First-principles data

formula	case	functional	remark	germanium-73 quadrupole coupling constant (QCC) [MHz]	Voronoi spin population of the atom [electrons]
alpha-quartz GeO2	complex of a vacancy on the oxygen sublattice and a vacancy on the oxygen sublattice, charge +1, spin 1/2, about C1 symmetry, nucleus: Ge with 4 O at 1.70 to 1.92 Å, part of the defect, 4.74 Å from the atom with the most spin	PBEsol on HSE06 geometries	this charge is never the stable one	-57.9	0.001